15R-ZnS, (11-20) slab, 7.7 Å thick by PBE -> electron affinity 3.62 eV [measured: ZnS (cubic, F-43m): electron affinity 3.9 eV (298 K)]
GaAlAs2 (space group P3m1), (11-20) surface, 8.0 Å film by PBE -> electron affinity 3.79 eV
HfSnO$_{4}$ (space group P2/c, no. 13), (001) slab, 7.9 Å thick by HSE06@PBE -> electron affinity 3.45 eV
3C-SiC (space group F-43m, no. 216), (110) slab, hydrogen-terminated film, 9.3 Å thick by PBE -> electron affinity 3.06 eV